First-principles data

We ran r2SCAN+rVV10 on vacancy-compensated Sr-doped Pca2₁ HfO$_{2}$, Sr on 3.12% of cation sites and vacancies on 1.56% of O sites ((111) film biaxially strained by +3%, one Hf$_{31}$SrO$_{63}$ SQS, P reversal in 32 f.u., lowest path found, path unconstrained) and found that its V/N$_{cation}$ at the transition state is 34.37 Å3 and its calculated energy gap (at the transition state) is 4.5 eV.

When wurtzite-structure AlN containing 4.17 at.% strontium and 4.17 at.% germanium relative to total cations (stress-free, Al$_{44}$Sr$_{2}$Ge$_{2}$N$_{48}$ SQS supercell, one configuration) is calculated with r2SCAN+rVV10, the cell volume normalized per cation site is 21.45 Å3, the c/a lattice parameter ratio is 1.603 and the internal parameter u averaged over the cell is 0.3819.

When gadolinium-doped wurtzite AlN (16.7% of cation sites) (biaxially strained (0%) (0001) film, single Al$_{40}$Gd$_{8}$N$_{48}$ SQS, coherent polarization reversal through the layered hexagonal phase) is calculated with r2SCAN+rVV10 (remark: 4f levels left out), the V/N$_{cation}$ at the transition state is 21.48 Å3, the ratio of lattice constants c/a at the transition state is 1.476 and the calculated energy gap (at the transition state) is 2.5 eV.

We ran r2SCAN+rVV10 on cubic zinc-blende GaN with 33.3% of the cations substituted by Zn and 16.7% by Nb (stress-free, Ga$_{24}$Zn$_{16}$Nb$_{8}$N$_{48}$ SQS supercell, one configuration) and found that its cell volume normalized per cation site is 23.98 Å3.

We ran r2SCAN+rVV10 on vacancy-compensated Ca-doped Pca2₁ Hf$_{0.5}$Zr$_{0.5}$O$_{2}$, Ca on 3.12% of cation sites and vacancies on 1.56% of O sites ((001) film biaxially strained by -3%, one Zr$_{16}$Hf$_{15}$CaO$_{63}$ SQS, P reversal in 32 f.u., lowest path found, path unconstrained) and found that its V/N$_{cation}$ at the transition state is 32.56 Å3 and its calculated energy gap (at the transition state) is 4.2 eV.

We ran r2SCAN+rVV10 on B1-phase Zn$_{0.67}$Mg$_{0.33}$O with Ti occupying 2.08% of the cation sites and 2.08% of the cation sites vacant for charge compensation (stress-free, Zn$_{30}$Mg$_{16}$TiO$_{48}$ SQS supercell, one configuration) and found that its cell volume normalized per cation site is 18.98 Å3.

We ran r2SCAN+rVV10 on polar orthorhombic ZrO$_{2}$ (space group Pca2_1) with 6.25% of the cations replaced by La and 6.25% by Ta (zero pressure, single Zr$_{28}$La$_{2}$Ta$_{2}$O$_{64}$ SQS realization, uniform (no nucleation or domain walls) switching through the tetragonal phase) and found that its V/N$_{cation}$ at the transition state is 34.62 Å3 and its calculated energy gap (at the transition state) is 4.3 eV.

We ran r2SCAN+rVV10 on indium-doped zinc blende AlN, 8.33 at.% on the cation sublattice (stress-free, Al$_{44}$In$_{4}$N$_{48}$ SQS supercell, one configuration) and found that its cell volume normalized per cation site is 21.51 Å3.

When Sn:HfO$_{2}$, tetragonal P42/nmc, 3.12% cation-site substitution with 3.12% O-site vacancies that are not charge-compensated (stress-free, Hf$_{31}$SnO$_{62}$ SQS supercell, one configuration) is calculated with r2SCAN+rVV10, the cell volume normalized per cation site is 33.08 Å3.

We ran r2SCAN+rVV10 on zinc blende GaN (unstrained) and found that its cell volume normalized per cation site is 22.62 Å3.

We ran r2SCAN+rVV10 on polar orthorhombic Hf$_{0.5}$Zr$_{0.5}$O$_{2}$ whose cation sites are 6.25% La and 3.12% Ti, with 1.56% of the O sites vacant to compensate (stress-free, Zr$_{15}$Hf$_{14}$La$_{2}$TiO$_{63}$ SQS supercell, one configuration) and found that its cell volume normalized per cation site is 34.04 Å3 and its d$_{polar}$, anion average, referenced to fluorite sites is 0.272 Å.

When non-polar orthorhombic (Pbcn) Hf0.5Zr0.5O2 with Ti on 37.5% of the cation sites (stress-free, one quasi-random Ti12Hf10Zr10O64 cell) is calculated with r2SCAN+rVV10, the cell volume normalized per cation site is 34.29 Å3.

We ran r2SCAN+rVV10 on O-deficient t-Hf$_{0.5}$Zr$_{0.5}$O$_{2}$ (P42/nmc) with 1.56% of O sites vacant and uncompensated (polar-phase (111) in-plane lattice, ε$_{∥}$ = 0%, this phase in its lowest-energy epitaxial orientation, single quasirandom Hf$_{16}$Zr$_{16}$O$_{63}$ supercell) and found that its cell volume normalized per cation site is 33.22 Å3 and its mean in-plane stress (tensile positive) is -0.1 GPa.

When vacancy-compensated Ca-doped Pca2₁ HfO$_{2}$, Ca on 3.12% of cation sites and vacancies on 1.56% of O sites (zero stress, single Hf$_{31}$CaO$_{63}$ SQS, lowest-energy unconstrained switching path found, 32 f.u. reversed) is calculated with r2SCAN+rVV10, the V/N$_{cation}$ at the transition state is 33.03 Å3 and the calculated energy gap (at the transition state) is 4.2 eV.

When polar orthorhombic (Pca21) HfO2 with uncompensated vacancies on 3.12% of the O sites ((111) film at -2% biaxial strain, Hf32O62 cell) is calculated with r2SCAN+rVV10, the cell volume normalized per cation site is 32.13 Å3, the d$_{polar}$, anion average, referenced to fluorite sites is 0.317 Å and the mean in-plane stress (tensile positive) is -9.0 GPa.

We ran r2SCAN+rVV10 on monoclinic (P21/c) Hf0.5Zr0.5O2 with uncompensated vacancies on 3.12% of the O sites (clamped to the polar phase's (111) plane at +2% biaxial strain, in its own lowest orientation, one quasi-random Hf16Zr16O62 cell) and found that its cell volume normalized per cation site is 33.42 Å3 and its mean in-plane stress (tensile positive) is -1.9 GPa.

When wurtzite-structure Al$_{0.75}$Sc$_{0.25}$N containing 4.17 at.% calcium and 4.17 at.% zirconium relative to total cations (unstressed, one Al$_{32}$Sc$_{12}$Zr$_{2}$Ca$_{2}$N$_{48}$ SQS, uniform polarity inversion across the flat-layer hexagonal state) is calculated with r2SCAN+rVV10, the V/N$_{cation}$ at the transition state is 22.30 Å3, the ratio of lattice constants c/a at the transition state is 1.285 and the calculated energy gap (at the transition state) is 2.1 eV.

When wurtzite GaN with Si on 12.5% of the cation sites and compensating vacancies on 4.17% of the cation sites (stress-free, one quasi-random Ga40Si6N48 cell, lowest unconstrained path found for polarization reversal in 48 formula units) is calculated with r2SCAN+rVV10, the V/N$_{cation}$ at the transition state is 22.29 Å3, the ratio of lattice constants c/a at the transition state is 1.629 and the calculated energy gap (at the transition state) is 1.6 eV.

We ran r2SCAN+rVV10 on wurtzite Al0.67Sc0.33N with Ca on 4.17% of the cation sites and O on 4.17% of the anion sites (stress-free, one quasi-random Al30Sc16Ca2N46O2 cell, lowest unconstrained path found for polarization reversal in 48 formula units) and found that its V/N$_{cation}$ at the transition state is 23.37 Å3, its ratio of lattice constants c/a at the transition state is 1.449 and its calculated energy gap (at the transition state) is 2.7 eV.

We ran r2SCAN+rVV10 on wz-Zn$_{0.67}$Mg$_{0.33}$O with 4.17% of the O sites vacant and no compensating defects (stress-free, Zn$_{32}$Mg$_{16}$O$_{46}$ SQS supercell, one configuration) and found that its cell volume normalized per cation site is 22.94 Å3, its c/a lattice parameter ratio is 1.586 and its internal parameter u averaged over the cell is 0.3868.

We ran r2SCAN+rVV10 on polar orthorhombic HfO$_{2}$ (space group Pca2_1) with 12.5% of the cations replaced by Al and 12.5% by Nb (zero pressure, single Hf$_{24}$Al$_{4}$Nb$_{4}$O$_{64}$ SQS realization, uniform (no nucleation or domain walls) switching through the tetragonal phase) (remark: the tetragonal structure is distorted) and found that its V/N$_{cation}$ at the transition state is 33.10 Å3 and its calculated energy gap (at the transition state) is 3.5 eV.

We ran r2SCAN+rVV10 on scandium-doped wurtzite AlN (25% of cation sites) ((0001)-oriented film at +3% biaxial strain, single Al$_{36}$Sc$_{12}$N$_{48}$ special quasirandom structure) and found that its cell volume normalized per cation site is 22.97 Å3, its c/a lattice parameter ratio is 1.454, its internal parameter u averaged over the cell is 0.4076 and its mean in-plane stress (tensile positive) is 9.0 GPa.

When vacancy-compensated Cd-doped Pca2₁ HfO$_{2}$, Cd on 6.25% of cation sites and vacancies on 3.12% of O sites (zero stress, single Hf$_{30}$Cd$_{2}$O$_{62}$ SQS, homogeneous polarization switching via Pbcm, O ions crossing the cation planes) is calculated with r2SCAN+rVV10, the V/N$_{cation}$ at the transition state is 32.76 Å3 and the calculated energy gap (at the transition state) is 3.4 eV.

When tin-doped ZrO$_{2}$ in the polar Pca2_1 phase, Sn on 12.5% of cation sites (stress-free, Zr$_{28}$Sn$_{4}$O$_{64}$ SQS supercell, one configuration) is calculated with r2SCAN+rVV10, the cell volume normalized per cation site is 33.94 Å3 and the d$_{polar}$, anion average, referenced to fluorite sites is 0.265 Å.

When vacancy-compensated La-doped Pca2₁ Hf$_{0.5}$Zr$_{0.5}$O$_{2}$, La on 6.25% of cation sites and vacancies on 1.56% of O sites ((001)-oriented film at -3% biaxial strain, single Hf$_{15}$Zr$_{15}$La$_{2}$O$_{63}$ special quasirandom structure) is calculated with r2SCAN+rVV10, the cell volume normalized per cation site is 32.87 Å3, the d$_{polar}$, anion average, referenced to fluorite sites is 0.269 Å and the mean in-plane stress (tensile positive) is -13.3 GPa.

When vacancy-compensated Sc-doped Pca2₁ Hf$_{0.5}$Zr$_{0.5}$O$_{2}$, Sc on 12.5% of cation sites and vacancies on 3.12% of O sites ((111)-oriented film at -2% biaxial strain, single Hf$_{14}$Zr$_{14}$Sc$_{4}$O$_{62}$ special quasirandom structure) is calculated with r2SCAN+rVV10 (remark: the polar phase is strongly distorted), the cell volume normalized per cation site is 32.81 Å3, the d$_{polar}$, anion average, referenced to fluorite sites is 0.192 Å and the mean in-plane stress (tensile positive) is -5.8 GPa.

We ran r2SCAN+rVV10 on polar orthorhombic (Pca21) Hf0.5Zr0.5O2 with Ce on 12.5% of the cation sites (stress-free, one quasi-random Hf14Zr14Ce4O64 cell) and found that its cell volume normalized per cation site is 34.50 Å3 and its d$_{polar}$, anion average, referenced to fluorite sites is 0.267 Å.

When germanium-doped ZrO$_{2}$ in the polar Pca2_1 phase, Ge on 6.25% of cation sites ((111) film biaxially strained by +1%, one Zr$_{30}$Ge$_{2}$O$_{64}$ SQS, P reversal in 32 f.u., lowest path found, path unconstrained) is calculated with r2SCAN+rVV10, the V/N$_{cation}$ at the transition state is 34.09 Å3 and the calculated energy gap (at the transition state) is 4.5 eV.

We ran r2SCAN+rVV10 on vacancy-compensated Ga-doped Pca2₁ Hf$_{0.5}$Zr$_{0.5}$O$_{2}$, Ga on 12.5% of cation sites and vacancies on 3.12% of O sites (zero stress, single Hf$_{14}$Zr$_{14}$Ga$_{4}$O$_{62}$ SQS, lowest-energy unconstrained switching path found, 32 f.u. reversed) and found that its V/N$_{cation}$ at the transition state is 33.13 Å3 and its calculated energy gap (at the transition state) is 4.0 eV.

When HfO$_{2}$:Si (polar orthorhombic, Pca2_1) with Si on 6.25% of cation sites and 3.12% of O sites vacant, the vacancies uncompensated (stress-free, Hf$_{30}$Si$_{2}$O$_{62}$ SQS supercell, one configuration) is calculated with r2SCAN+rVV10, the cell volume normalized per cation site is 32.48 Å3 and the d$_{polar}$, anion average, referenced to fluorite sites is 0.258 Å.

We ran r2SCAN+rVV10 on scandium-doped wurtzite AlN (50% of cation sites) (biaxially strained (+2%) (0001) film, single Al$_{24}$Sc$_{24}$N$_{48}$ SQS, coherent polarization reversal through the layered hexagonal phase) and found that its V/N$_{cation}$ at the transition state is 22.65 Å3, its ratio of lattice constants c/a at the transition state is 1.271 and its calculated energy gap (at the transition state) is 1.4 eV.

When orthorhombic antipolar Hf$_{0.5}$Zr$_{0.5}$O$_{2}$ (space group No. 61, Pbca) containing silicon on 6.25% of its cation sites (polar-phase (111) in-plane lattice, ε$_{∥}$ = +3%, this phase in its lowest-energy epitaxial orientation, single quasirandom Hf$_{15}$Zr$_{15}$Si$_{2}$O$_{64}$ supercell) is calculated with r2SCAN+rVV10, the cell volume normalized per cation site is 34.23 Å3 and the mean in-plane stress (tensile positive) is 11.0 GPa.